First-principles data

transition-state theory on rev-vdW-DF2//r2SCAN+rVV10 (no better than guessing on published processes) run on bare W(110) versus amorphous SiO2 with 4.1 OH per nm², initial uptake of tetrakis(ethylmethylamido)hafnium after the inhibitor (dimethylamino)trimethylsilane (100 Pa; a layer with a one-molecule gap in each cell wherever it stays), precursor at 10 Pa (remark: this method missed its lab check on sticking probabilities; first steps on ideal surfaces, not a film's selectivity; one patch of a glass that a learned potential made; the slab has a lower form; this approach missed its lab check on selectivity; uptake on SiO2 is rough) finished: log10 of the W(110)/SiO₂ uptake rate ratio at 150 °C = 10.1, log10 of the W(110)/SiO₂ uptake rate ratio at 250 °C = 10.4